Computed values

formula, space group, method, result
TaAlO4, #65, DFT (r2SCAN), Ta quadrupolar coupling magnitude 1574 MHz; highest NQR transition frequency for Ta 320 MHz
Ru2La6Ge, #15, DFT (r2SCAN), Ge quadrupolar coupling magnitude 36.9 MHz; highest NQR transition frequency for Ge 5.99 MHz